Simulation summary

Q: What does HSE06-D3(BJ)//r2SCAN+rVV10 give for the reaction Si3H8(g) → Si2H5* + SiH3* (dissociative adsorption; the two halves go to facing atoms of two dimer rows) at whichever two nearby dimer atoms give the lowest path (bare Si and bare Si) on bare Si(001)-2×1 surface (surface cell area 2.36 nm²) (remark: r2SCAN+rVV10 missed its lab check on barriers; a lower path may exist; a state with two lone dangling bonds may have a lower, spin-polarized form; its electronic state is in doubt)?
A: The activation barrier (from the adsorbed state) is 1.30 eV, the transition-state energy (relative to the separated reactants) is 0.25 eV, the reverse barrier is 2.88 eV and the overall barrier (largest rise from any state to a later one) is 1.30 eV.

Q: What does rev-vdW-DF2//r2SCAN+rVV10 give for the reaction O-Si(SiCl3)Cl2* + NH3 → O-Si(SiCl3)Cl(NH2)* + HCl (co-reactant's ligand exchange; following O-H* + Si2Cl6 → O-Si(SiCl3)Cl2* + HCl; the grafted Si is bonded to one O of the surface; SiCl3 = trichlorosilyl) on hydroxylated α-cristobalite SiO2(101) with 4.9 single silanols per nm² (surface cell area 1.63 nm²) (remark: r2SCAN+rVV10 missed its lab check on barriers; the saddle covers only part of the step)?
A: The activation barrier (from the adsorbed state) is 0.65 eV, the transition-state energy (relative to the separated reactants) is -0.19 eV, the reverse barrier (from an intermediate) is 0.56 eV and the overall barrier (largest rise from any state to a later one, desorption included) is 0.98 eV.